{"formula": "VTiTaC3", "sg": "C2", "xc": "AM05", "theoretical energy band gap [eV]": 0.00}
{"formula": "Mo7 Ti1", "sg": "P4/mmm, no. 123", "xc": "DFT-r2SCAN", "lowest zone-centre optic mode frequency (negative when imaginary) [cm⁻¹]": 153.9}
{"formula": "H1 Nb2", "sg": "C222, no. 21", "xc": "DFT-PBEsol", "enthalpy of formation [eV atom⁻¹]": -0.21}
{"formula": "Mg2BN2Br", "sg": "C2/c", "xc": "DFT-r2SCAN", "minimum first-shell coordination distance d_min of B [Å]": 1.336, "maximum first-shell B–neighbour separation r_max [Å]": 1.336}